Crystal & Symmetry & System & Theory & Surface energy γ [J m⁻²] \\
\hline
hexagonal HfMoN2 & P-6m2 & (11-20) slab, 6.0 Å thick film & MACE-MPA-0 (machine-learned potential) & 1.2 \\